First-principles data

substitutional fluorine impurity (F_O) in amorphous In-Ga-Zn-O of composition In:Ga:Zn = 5:1:6, O site, originally CN = 4 with r(O–In) = 1.99, 2.19, 2.20, 2.24 Å by DD-PBE0 (remark: a learned potential made the glass; not checked against measurements; one site in one model) → (+/−) CTL below the CBM -0.20 eV
amorphous SiO₂ surface bearing 4.1 OH groups per nm², reaction O-SiPh(OMe)2* + H2O → O-SiPh(OH)(OMe)* + MeOH (co-reactant's ligand exchange; following O-H* + SiPh(OMe)3 → O-SiPh(OMe)2* + MeOH; the grafted Si is bonded to one O of the surface), 1.45 nm² surface cell by transition-state theory on ωB97M-V//r2SCAN+rVV10 (remark: r2SCAN+rVV10 missed its lab check on barriers; a higher saddle may lie on the way; one patch of a glass that a learned potential made) → log10 of the number of barrier crossings per second per free site from the gas at 1 Torr, 100 °C -7.7, log10 of the number of barrier crossings per second per free site from the gas at 1 Torr, 200 °C -6.0, log10 of the number of barrier crossings per second per free site from the gas at 1 Torr, 300 °C -4.8, log10 of the number of barrier crossings per second per free site from the gas at 1 Torr, 400 °C -3.9, log10 k_ads→TS (k in s⁻¹) at 100 °C -3.6, log10 k_ads→TS (k in s⁻¹) at 200 °C -0.4